CoFePt3Ni3 [#115]
functional: PBEsol
remark: doubtful: it includes the strain energy of another functional's geometry
formation energy per atom: -0.09 eV per atom

zinc metasilicate [#72], -0.75% [100] uniaxial strain
functional: r²SCAN
effective mass of electrons: 0.47 mₑ

C49 TiSi2 [Cmcm], -0.75% biaxial strain in the (001) plane
functional: PET-OMat-S (machine-learned potential)
strain-induced change in total energy: 1.166 meV per atom
average in-plane stress (σxx + σyy)/2 (tensile > 0): -1.751 GPa

K2Na2OI2 [#139], [100], [001] shear strain component = +1.8%
functional: r²SCAN+rVV10
calculated energy band gap: 1.94 eV

Mo2SSe2Te [P3m1], +1.5% biaxial strain in the (0001) plane
functional: MACE-MPA-0+D3(BJ) (machine-learned potential)
cell volume per atom: 21.2 Å^3/atom

PdTe2, sheet, -2% biaxial strain in its plane
functional: HSE06@PBE
calculated direct gap Eg,dir: 1.885 eV

Zn2PI [#160], at a pressure of 1.5 GPa
functional: PBEsol
cell volume per atom: 24.0 Å^3/atom

Al2PAs [#160], +1.5% (0001) biaxial strain
functional: PBEsol
min. optical phonon freq. at Γ (imag. as negative): 86.64 cm-1

HgGaAlO4 [#160], [11-20], [0001] shear strain component = +1.5%
functional: PET-MAD-S 1.6 (machine-learned potential)
strain-induced change in total energy: 0.357 meV per atom
tangential stress: 0.710 GPa

elemental selenium [#221]
functional: LAK
remark: doubtful
average Fermi velocity: 16.83 10⁵ m/s

PbSnSe3, 2D sheet, +2.4% in-plane uniaxial strain perpendicular to the shortest lattice vector, other dimensions fixed
functional: r²SCAN+rVV10
mean density of states in a window of roughly ±0.2 eV centred on EF: 0.343 states/eV per atom

Au2HfS3 [#9]
functional: PBE
cell volume per atom: 28.8 Å^3/atom

K2PtC2 [#164]
functional: GW (G0W0@PBEsol)
calculated direct gap Eg,dir: 1.383 eV

WMo2VSe8 [#187]
functional: rVV10
remark: doubtful: it includes the strain energy of another functional's geometry
formation energy per atom: -0.53 eV per atom

TaGe [#216]
functional: PBE
mean density of states in a window of roughly ±0.2 eV centred on EF: 0.841 states/eV per atom
average Fermi velocity: 3.756 10⁵ m/s

westerveldite (iron monoarsenide), +1.2% (010) biaxial strain
functional: PBE
lattice parameter a: 5.533 Å
unit-cell parameter b: 3.241 Å
c: 6.117 Å
crystallographic density Dx: 7.917 g/cc
nearest-neighbor distance averaged over all atoms: 2.351 Å
shortest bond length from Fe to its first coordination sphere: 2.351 Å
experimental value: FeAs (oP8, Pnma): a = 6.03 Å (on the paper's own axes); unstrained FeAs (Pnma): density 7.85 g/cm³ (300 K)

Y2InGaS6 [P-6m2], at 16 GPa
functional: PBEsol
lattice parameter a: 4.023 Å
c: 14.23 Å
crystallographic density Dx: 4.618 g/cc
nearest-neighbor distance averaged over all atoms: 2.383 Å
S-site bond distance averaged over the first neighbor shell: 2.445 Å

arsenous iodide [#148]
functional: PBE0@PBE
calculated energy band gap: 3.49 eV
experimental value: band gap 2.31 eV (90 K, indirect, optical absorption)

rhombohedral tetraaluminium tricarbide
functional: HSEsol
calculated direct gap Eg,dir: 2.888 eV

Sr2HfTiO6 [#87]
functional: PBE
remark: doubtful
orientationally averaged effective hole mass (harmonic average): 1.701 mₑ

Ga4AlN5 [#12]
functional: MACE-MPA-0 (machine-learned potential)
bulk modulus B0: 213 GPa

high quartz (silicon(IV) oxide), biaxially strained by +3% in the (11-20) plane, cell otherwise fixed
functional: PBE+D3(BJ)
strain-induced change in total energy: 21.54 meV per atom
average in-plane stress (σxx + σyy)/2 (tensile > 0): 7.980 GPa

CuZr [#8], +1.5% (010) biaxial strain
functional: r²SCAN
calculated energy band gap: 0.00 eV

NbMo3Te8 [#187]
functional: rev-vdW-DF2
cell volume per atom: 25.6 Å^3/atom